Simulation summary

Q: What does HSE06 on r2SCAN geometries give for an O atom (bonded to 1 In and 2 Ga; 2.78 Å from the defect) at an O vacancy holding two H (charge 0; as two H on metals; the missing O was bonded to 3 In and 1 Ga; nearest metals Ga at 1.9 Å, In at 2.3 Å, In at 2.4 Å, In at 2.8 Å and Zn at 3.3 Å) in amorphous InGaZnO4 of low density (5.53 g/cm³) (remark: such values missed their lab check; a learned potential made the glass; includes a lasting rearrangement of the glass)?
A: The quadrupole coupling C_Q of ¹⁷O is 5.63 MHz.

Task: estimate the r2SCAN with semicore states result for an O atom (bonded to 3 Ga at 1.80 to 1.93 Å) in amorphous GaZnO_x (Ga/Zn = 5/1) (undefected host, quenched structure no. 4) (remark: such values missed their lab check; a learned potential made the glass).
Answer: quadrupole coupling C_Q of ¹⁷O 6.07 MHz

Q: What does r2SCAN give for an O atom (bonded to 1 In and 3 Zn; 3.84 Å from the defect) at interstitial H (charge +1; as a hydroxyl; nearest metals Zn at 2.4 Å, Zn at 2.4 Å, Zn at 2.6 Å, In at 2.6 Å and In at 2.9 Å) in amorphous InZnO_x (In/Zn = 1/3) (remark: such values missed their lab check; a learned potential made the glass)?
A: The quadrupole coupling C_Q of ¹⁷O is 1.33 MHz and the field-gradient asymmetry η is 0.62.

Task: estimate the LAK on r2SCAN geometries result for an O atom (neighbours Ga at 1.97 Å (which has 6 O), In at 2.06 Å (5 O), In at 2.22 Å (6 O), Ga at 2.30 Å (5 O); 2.05 Å from the defect) at an O vacancy (charge +2; the missing O was bonded to 2 In and 1 Ga; nearest metals In at 2.2 Å, In at 2.2 Å, Ga at 2.9 Å, In at 3.1 Å and Ga at 3.2 Å) in amorphous InGaO_x (In/Ga = 2/1) (remark: such values missed their lab check; a learned potential made the glass).
Answer: quadrupole coupling C_Q of ¹⁷O 2.71 MHz and field-gradient asymmetry η 0.69